Calculations on NiSbTe (P2_13) with N12 (remark: doubtful: it includes the strain energy of another functional's geometry) yield a ΔEf of -0.28 eV/atom.

With SG4, we obtain for BaSn2Te3 (P-1) (remark: doubtful: it includes the strain energy of another functional's geometry) a ΔEf of -0.72 eV/atom.

With PBEsol, we obtain for Ba6MgSr2 (Cm) a ΔEf of 0.02 eV/atom.

With HSE06, we obtain for Ag2GeS4Sr (I222) a ΔEf of -0.86 eV/atom.